Calculated properties

HSE06 run on Mo2SeS3 (P3m1) finished: computed Eg^dir = 1.62 eV
r²SCAN run on Cu₆Au₃Ge (P2₁/m, No. 11) finished: bulk modulus = 149 GPa
derived from a search for surface states (r²SCAN) run on Mg₃Be₈Al₆Ge₂N₁₆ (C2/m, No. 12) finished: surface-to-bulk band gap ratio (semilocal DFT) = 99 %
r²SCAN run on PaVO₅ (P2₁/c, No. 14) finished: calculated density = 6.32 g/cm³, E_compound − E_competing phases = -31 meV per atom, cohesive energy (E_coh) = 6.77 eV atom⁻¹
r²SCAN run on Nd₄SnBiON (Pmn2₁, No. 31), (010) slab (remark: on (010), N next to Nd, H to N) finished: EFS(NH₃ dissociation, adjacent fragments, r²SCAN) = -1.58 eV
r²SCAN run on MgZn₄O₅ (Pna2₁, No. 33), (010) slab finished: surface energy = 1.2 J m-2
PBEsol run on La₅Ge₃ (P6₃/mcm, No. 193), compare: mixture finished: V0 (PBEsol) = 29.13 Å^3/atom, PBEsol formation energy = -0.693 eV atom⁻¹, maximum atomic moment m_max at the PBEsol level = 0.00 μB
HSE06 run on Mg₂W₃O₈ (P6₃mc, No. 186) finished: computed Eg^dir = 3.08 eV, computed Eg (with SOC) = 2.96 eV
r²SCAN run on Nb₄CoGa (Pm, No. 6) finished: shear modulus G = 82 GPa, modulus of elasticity in tension = 213 GPa
HSE06 run on NbOCl₂ (C2, No. 5) finished: computed energy gap = 1.9 eV
r²SCAN run on Li₈Ti₁₂B₃₂I (R3̄m, No. 166) finished: ΔEf = -0.9 eV atom⁻¹
HSE06 run on KBa₂AlO₄ (Pnma, No. 62) finished: computed energy gap = 5.3 eV
r²SCAN run on Ir₂B (P2₁/m, No. 11), (102) slab finished: E_vac − EF = 5.6 eV
r²SCAN run on Sc6Ti20IrN27 (Fm-3m), neutral N vacancy finished: net moment change per monovacancy (ΔM_vac) = 0.00 μB
r²SCAN run on CsLaCo2Ni2Ge4 (P-4m2) finished: maximum local magnetic moment = 1.50 μB, Js = 0.00 T, Fermi-level spin polarization magnitude = 0.00 %, magnetic energy difference ΔE = E_other − EFM (lowest-energy other order) = -29 meV per magnetic atom
r²SCAN+rVV10 run on Cs3KAu2Br2 (P4/mmm) finished: calculated density = 5.76 g/cm³, E_compound − E_competing phases = 15 meV per atom, cohesive energy (E_coh) = 2.90 eV atom⁻¹